compound  symmetry  system  functional  remark  result  measured
Al5Cr  P6322  -  DFT (PBEsol)  -  B0 118 GPa  -
PbAgCl3  Pm  -  DFT (PBEsol)  -  lowest optical-branch frequency at the BZ center (negative for an imaginary mode) 28.90 cm^-1; mean electronic dielectric constant ε∞ 3.863; static refractive index n(0) averaged over directions 1.966  -
ZnN6  C2  +2% uniaxial strain along [100]  vdW-DF-cx  -  calculated minimum direct band gap 3.575 eV  -
LiZn2ScO4  I-42m  -  HSE06 hybrid DFT  -  lowest optical-branch frequency at the BZ center (negative for an imaginary mode) 157.9 cm^-1  -
Hg3Cd3SeTe5  Pmm2  -  PET-OMat-S+D3(BJ) (machine-learned potential)  -  G_VRH 12.38 GPa; Hill-averaged Young's modulus 33.73 GPa; Poisson's ratio νH in the Hill approximation 0.362; vL (polycrystal) 2.909 km s⁻¹; S-wave velocity of the polycrystalline material 1.354 km s⁻¹; Debye temperature from elastic constants 140.2 K  -
Sn6S2Se3Te  C2/m  -  DFT (PBEsol)  -  G_VRH 28.09 GPa; Hill-averaged Young's modulus 71.89 GPa; Poisson's ratio νH in the Hill approximation 0.280; vL (polycrystal) 3.900 km s⁻¹; S-wave velocity of the polycrystalline material 2.157 km s⁻¹; Debye temperature from elastic constants 241.1 K  -
TiPdNiSi  F-43m  -  LDA (VWN)  -  electronic density of states near the Fermi level (within about 0.2 eV) 0.645 states/eV per atom; average Fermi velocity 3.087 10⁵ m/s  -
Lu2NbPO8  P-42m  -  mBEEF  -  heat of formation -3.26 eV per atom  -
MgCa2O3  Immm  -  DFT-LDA  -  mean atomic volume 11.8 Å³/atom  -
Sn2MgP2  Cmc21  -  DFT (PBEsol)  -  mean atomic volume 23.8 Å³/atom  -
BeCd3Te4  I-42m  -  PET-OMAD-S (machine-learned potential)  -  lowest optical-branch frequency at the BZ center (negative for an imaginary mode) 42.73 cm^-1; orientation-averaged phonon thermal conductivity at 300 K 4.529 W m-1 K-1; κL (⊥ c, 300 K) 4.754 W m-1 K-1; phonon thermal conductivity along the c-axis at 300 K 4.077 W m-1 K-1; isotropic average of the lattice thermal conductivity tensor at 300 K in the absence of isotopic disorder 4.620 W m-1 K-1  -
BaCdF4  Cmc21  on the lattice of BaMgF4  r2SCAN meta-GGA  -  lowest optical-branch frequency at the BZ center (negative for an imaginary mode) 41.91 cm^-1; mean electronic dielectric constant ε∞ 2.549; static refractive index n(0) averaged over directions 1.597  -
AlWMoTi  P4mm  -  BEEF-vdW  -  heat of formation -0.19 eV per atom  -
MoSi5C6  P3m1  -  DFT-LDA  -  electronic density of states near the Fermi level (within about 0.4 eV) 0.181 states/eV per atom  -
HgCdZn2S3Se  Amm2  +0.75% biaxial strain in the (100) plane  HSE06 hybrid DFT  without LO-TO splitting  ω_max(Γ) 298 cm^-1  -
Zr3Si  Pm-3n  -  r2SCAN+SOC  -  heat of formation -0.36 eV per atom  Zr3Si (P42/n): formation enthalpy = -52 kcal/mol (single crystal, 298.15 K)